Q: What does DFT (PBEsol) give for GaTaO4 (#65)?
A: The K_0 is 206 GPa.

Q: What does hybrid DFT (HSE06) give for Hf3C2N (#139)?
A: The K_0 is 261 GPa.

Q: What does PET-OMat-S (machine-learned potential) give for CuAgHgGeS3Te (#1)?
A: The K_0 is 49 GPa.

Q: What does MACE-MPA-0 (machine-learned potential) give for Nb3Co (#223)?
A: The K_0 is 206 GPa.

Q: What does SevenNet-l3i5 (machine-learned potential) give for AgAuCuZn (Pmmm)?
A: The K_0 is 115 GPa.

Q: What does PET-MAD-S 1.6 (machine-learned potential) give for W2P3 (#187)?
A: The K_0 is 189 GPa.

Task: estimate the GFN1-xTB (tight binding) result for In5P4As (#119).
Answer: K_0 64 GPa

Task: estimate the DFT (PBEsol) result for Al3N2P (P3m1).
Answer: K_0 138 GPa

Q: What does DFT (PBEsol) give for Ga3AlSb3As (#6)?
A: The K_0 is 55 GPa.

Task: estimate the DFT (PBEsol) result for Hf2ZrAl (#123).
Answer: K_0 113 GPa

Task: estimate the DFT (r2SCAN) result for LuZr3N4 (#221).
Answer: K_0 245 GPa

Q: What does hybrid DFT (HSE06) give for LaScPt2Zn (#119)?
A: The K_0 is 105 GPa.

Q: What does DFT (PBEsol) give for TaW2Nb (#216)?
A: The K_0 is 260 GPa.

Q: What does DFT (PBEsol) give for SrGa4Se7 (#15)?
A: The K_0 is 31 GPa.

Q: What does rVV10 give for Al2Ge4O11 (#2)?
A: The K_0 is 51 GPa.

Q: What does DFT (PBEsol) give for MgYPdCu (#216)?
A: The K_0 is 87 GPa.

Task: estimate the DFT (PBEsol) result for ZrFe4Pd (#216).
Answer: K_0 179 GPa

Task: estimate the DFT (PBEsol) result for Ni7Al (#139).
Answer: K_0 217 GPa

Task: estimate the HISS result for VZnAl2 (#119).
Answer: K_0 131 GPa

Task: estimate the rVV10 result for MgTaVO2F8 (#8).
Answer: K_0 26 GPa

Q: What does DFT (PBEsol) give for Tl3BiS4 (#139)?
A: The K_0 is 54 GPa.

Q: What does PET-OMat-S (machine-learned potential) give for Cs2LaBiS4 (#10)?
A: The K_0 is 36 GPa.

Task: estimate the MACE-MPA-0 (machine-learned potential) result for Fe2GaB2 (Cmmm).
Answer: K_0 180 GPa

Q: What does PET-MAD-S 1.6 (machine-learned potential) give for Ta2WCN2 (#8)?
A: The K_0 is 278 GPa.

Task: estimate the DFT (PBEsol) result for Ga3Al4As7 (R3m).
Answer: K_0 71 GPa

Task: estimate the rVV10 result for Al4Te3S (Cm).
Answer: K_0 26 GPa

Q: What does hybrid DFT (HSE06) give for BaCa2Mg (#225)?
A: The K_0 is 16 GPa.

Task: estimate the DFT (PBEsol) result for Rb2NaAgTiTe4 (C222).
Answer: K_0 16 GPa

Q: What does PET-OMAD-S (machine-learned potential) give for AgIn3P2Se2 (#115)?
A: The K_0 is 59 GPa.

Q: What does DFT (PBEsol) give for Au9InSb2 (#164)?
A: The K_0 is 133 GPa.

Q: What does SevenNet-0 (machine-learned potential) give for La3AsPSe (#15)?
A: The K_0 is 67 GPa.

Q: What does rVV10 give for Tl3TeBr (#12)?
A: The K_0 is 22 GPa.